DFT results

At the r2SCAN+rVV10 level, the (0 1 1) surface of LaCuTeSe (P2_1/c) shows a surface energy of 0.66 J/m2. According to DFT (r2SCAN), the (2 2 1) surface of CoZn (C222_1) has a surface energy of 1.82 J/m2. According to r2SCAN+rVV10, the (110) surface of (SF3)(BF4) (P-4) has a surface energy of 0.09 J/m2. At the r2SCAN+U level, the (110) surface of MnPdPt2O6 (Cmmm) (remark: may be polar) shows a surface energy of 1.48 J/m2. At the r2SCAN+rVV10 level, the (0001) surface of TlScS2 (R-3m) shows a surface energy of 0.33 J/m2. At the DFT (r2SCAN) level, the (1 1 -2) surface of Sr5Ge2N6 (C2/c) shows a surface energy of 0.92 J/m2. According to r2SCAN+U, the (111) surface of Pt2TiO6 (P42/mnm) (remark: may be polar) has a surface energy of 1.80 J/m2. At the DFT (r2SCAN) level, the (0 0 1) surface of Zr5Mo (C2/m) shows a surface energy of 1.78 J/m2. According to r2SCAN+rVV10, the (0 2 1) surface of Rb3Ge2Br7 (P2_1/c) has a surface energy of 0.22 J/m2. According to DFT (r2SCAN), the (0 0 1) surface of NbWGeSi3 (P4mm) has a surface energy of 1.87 J/m2. According to DFT-PBEsol, the (0001) surface of V3C2H (R-3m) has a surface energy of 2.16 J/m2. According to r2SCAN+rVV10, the (1 1 0) surface of antiferrodistortive strontium titanium trioxide has a surface energy of 1.64 J/m2. At the DFT (r2SCAN) level, the (111) surface of Y3Se4 (Cmmm) shows a surface energy of 0.66 J/m2. At the r2SCAN+U level, the (0 0 1) surface of SrSmFeO4 (Aem2) (remark: may be polar) shows a surface energy of 1.20 J/m2. According to DFT (r2SCAN), the (12-32) surface of Hf2IrAl3 (R-3m) has a surface energy of 2.12 J/m2. According to r2SCAN+rVV10, the (10-11) surface of LuCuZn2Te4 (R3m) (remark: may be polar) has a surface energy of 0.60 J/m2. At the DFT (r2SCAN) level, the (01-15) surface of delafossite AuAlO2 (R-3m) shows a surface energy of 1.30 J/m2. According to DFT (r2SCAN), the (10-14) surface of BiGaO3 (R3c) has a surface energy of 0.99 J/m2. At the DFT-PBEsol level, the (1 0 3) surface of ScTi2Ru3 (P4/mmm) shows a surface energy of 2.65 J/m2. According to DFT (r2SCAN), the (010) surface of Y3Ta3NiOsIr4Sb6 (Pmm2) (no spin) (remark: may be polar) has a surface energy of 1.36 J/m2. At the r2SCAN+rVV10 level, the (1 1 0) surface of tetragonal tungsten silicide (I4/mmm) shows a surface energy of 2.74 J/m2. According to DFT-PBEsol, the (2 1 0) surface of RuBeP (Pnma) has a surface energy of 0.50 J/m2. At the DFT (r2SCAN) level, the (0001) surface of LiLuMg18Se16S4 (P3m1) shows a surface energy of 0.25 J/m2. At the DFT (r2SCAN) level, the (1 -1 1) surface of HgTi2O5 (P-1) shows a surface energy of 0.38 J/m2. According to DFT (r2SCAN), the (12-32) surface of Cs2PbGe (R3) (remark: perhaps lowered by a distortion) has a surface energy of 0.24 J/m2. According to DFT (r2SCAN), the (1 2 1) surface of Zr2Al5Si (P2_1/m) has a surface energy of 1.52 J/m2. According to DFT (r2SCAN), the (1 1 -1) surface of Cs4Hg3ZnGa4Te12 (C2/c) (remark: may be polar) has a surface energy of 0.25 J/m2. At the r2SCAN+rVV10 level, the (1 0 2) surface of chalcopyrite copper indium ditelluride shows a surface energy of 0.51 J/m2. At the DFT (r2SCAN) level, the (1 0 -1) surface of Zn2Te7O16 (C2) shows a surface energy of 0.31 J/m2. At the DFT (r2SCAN) level, the (1 0 0) surface of BeB2S4 (I-4) shows a surface energy of 0.68 J/m2. According to DFT (r2SCAN), the (0 0 1) surface of caesium orthovanadate (Pnma) has a surface energy of 0.24 J/m2. At the r2SCAN+rVV10 level, the (2 0 -1) surface of LiGe2Br5 (Cm) shows a surface energy of 0.16 J/m2.